* Au3 Pd2 Y3 (P-62m): r²SCAN CIE L* 72, colour parameter a* 8, b* coordinate in CIELAB colour space -1, C* 8
* O6 Si2 W1 (C2/c): r2SCAN+U effective density of states for holes at T = 300 K 2e+20 cm^-3, energy separation to the next valence band of the same spin 0.06 eV, splitting between the highest spin-up and highest spin-down valence states 2.34 eV
* Ir3 Mg1 Si7 (R-3c): r²SCAN (remark: metallic, and in good metals electrons carry most of the heat) K/μ 2.05, v_l 6.10 km s⁻¹, transverse sound velocity 3.31 km s⁻¹, v_m 3.70 km s⁻¹, θ_Debye 448 K, lower limit of lattice thermal conductivity 1.2 W/(m·K)
* Cu1 O8 Sc1 W2 (P-1): r²SCAN electron density-of-states effective mass 3.6 mₑ, effective conduction band density of states (300 K) 1.7e+20 cm^-3, splitting between the lowest and second-lowest conduction bands 0.27 eV, valence-band hole effective mass 3.2 mₑ, density of states effective mass of holes 3.0 mₑ, effective density of states for holes at T = 300 K 1.3e+20 cm^-3
* As1 H1 Pu1 Rh1 (P4/nmm): r²SCAN avg. Bader vol. (Pu) 19.4 Å^3, avg. Bader vol. (Rh) 16.4 Å^3, avg. Bader vol. (As) 18.3 Å^3, avg. Bader vol. (H) 6.5 Å^3
* Hf2FeSi2 (C2/m): r²SCAN fractional change in magnetic moment per fractional change in volume 4.34, bulk modulus under hydrostatic loading 154 GPa
* Ga1 Pd3 Sb4 Sr2 (P-4m2): r²SCAN DOS at E_F with SOC 0.34 per eV per atom
* O12 Re2 Tm5 (C2/m): r²SCAN (remark: 4f levels left out) calculated minimum direct band gap 0.12 eV, calculated band gap with SOC 0.08 eV